gas-phase ligand exchange between SiHCl3 and GeH4 to form SiH2Cl2 and GeH3Cl by ωB97X-D3(BJ) -> interatomic distance R(Si-H) of the newly created bond in the first product 1.47 Å, Mayer bond order of the first product's new silicon–hydrogen bond 0.94, partial atomic charge (Hirshfeld) on Si in product 1 0.35 e, length of the newly formed Ge–Cl bond in the second product 2.15 Å, MBO(Ge–Cl) for the new bond in the second product 1.01, Hirshfeld atomic charge of Ge in the second reaction product 0.33 e
amorphous Ga-Zn-O with Ga:Zn = 1:2, O atom (neighbours Ga at 1.82 Å (which has 4 O), Zn at 1.91 Å (4 O), Zn at 1.97 Å (4 O)), quenched structure 6, no defects, broadening of 1 eV, energy axis shifted so the ZnO peak matches experiment by r2SCAN with half a core hole (remark: such values missed their lab check; a learned potential made the glass) -> rising-edge energy at 0.25 Mb in the O K-edge absorption spectrum 532.36 eV, E_centroid (O K-edge XAS, 528–548 eV) 538.91 eV, O K-edge NEXAFS peak position (1st of 2) 536.9 eV, hν at the 2nd of 2 O K-edge absorption maxima 541.3 eV
zinc-blende ZnS(110) with one H2S per top Zn, two thirds intact and one third split into SH and H, etch step *Zn + *SH + HF(g) + HF(g) → *Zn-F + HF(g) + H2S(g) (HF turning SH into H2S, with a second HF as the proton's relay), 1.22 nm² supercell by RPBE//r2SCAN+rVV10 (remark: not checked against measurements; other bonds change too; the reference surface relaxed to a lower form) -> ΔE (separated reactants → separated products) 0.38 eV
V_O near the orthorhombic HfO2(100)/amorphous Al2O3 interface, 0.1 Å from interface 2 in a-Al2O3, coordinated by 2 Al and 2 Hf by HSE06 (remark: one site in one model) -> total spin magnetic moment (q = +1) 1 Bohr magnetons, d_min(Al-Hf) across the vacancy, q = +1 3.03 Å, maximum Hirshfeld spin moment on a single atom (Al), charge state +1 0.25 Bohr magnetons
reaction Ti(N(CH3)2)4* → Ti(N(CH3)2)3* + N(CH3)2* on Si-terminated C54-TiSi2(111) precovered with 7.7 CH3 per nm², supercell area of 1.82 nm² by optB88-vdW//rev-vdW-DF2 (remark: the same calculation in rev-vdW-DF2 missed its lab check on clean surfaces' barriers; the surface itself rearranges; the barrier may be too high, as the path starts above the reactants' lowest state; the layer rearranges into a higher form than its reference, and a lower one may exist) -> energy barrier for the surface reaction from the adsorbed initial state 2.26 eV
otherwise H-covered Si(111), loss peak (mostly the Si-H stretch of SiH bonded to three Si) in the infrared difference spectrum (after less before, reacting groups only, field normal to the surface, 20 cm-1 line width) of the step SiH2Cl2(g) → SiH2Cl* + Cl* (at two neighbouring top atoms (bare Si and bare Si)), 1.2 nm² cell by r2SCAN+rVV10 (remark: the product may have lower forms) -> harmonic vibrational frequency 2147 cm⁻¹
AlAs (aluminum arsenide) (space group F-43m), Mg on Al's site at the As core of the 30° Shockley partial, Burgers vector 1/6⟨112⟩, line along ⟨110⟩, glide plane (111), core structure: glide set, with its core atoms paired along the line, one defect per 16.1 Å of line by HSE06 on r2SCAN geometries (remark: the same calculation in r2SCAN missed its lab check in Si; includes the potential of a charged line, which depends on the cell) -> defect–dislocation binding energy at E_F = E_V + 0.68 eV, positive for attraction 0.57 eV, defect–dislocation binding energy at E_F = E_V + 1.34 eV, positive for attraction 0.57 eV
Sb at the Cu(111)/Ta2N(0001) coincidence interface (trigonal Ta2N, Ta-terminated), area per solute 0.72 nm², supercell with 13:9 surface cells, rotation angle 13.9°, in-plane strains in Ta2N of -1.2% and -1.2% by RPBE (remark: the same calculation in r2SCAN missed its lab check; an idealized interface, with no sites tried inside the Ta2N; the conductor would break within itself first) -> Rice-Wang change in work of separation per solute atom, solute on the Ta2N fracture surface (negative if embrittling) -2.19 eV